[GGA-PBEsol] BaSrCaFeO₆ (space group P4₂/mmc): average volume per atom = 13 Å^3/atom
[LMBJ] Li₂HgSnSSe₃ (space group Cm): calculated bandgap energy = 1.9 eV
[GGA-PBEsol] Ti₂Fe₇ (space group Fmmm): volumetric mass density = 7.657 g/cm³, mean nearest-neighbour distance = 2.342 Å, a-axis length = 4.477 Å, unit-cell edge length b = 8.153 Å, lattice parameter c = 11.56 Å, average distance from the Fe site to its first coordination shell = 2.532 Å
[SevenNet-0 (machine-learned potential)] VPd₂Au (space group R3̄m): min. optical phonon freq. at Γ (imag. as negative) = 46.08 cm^-1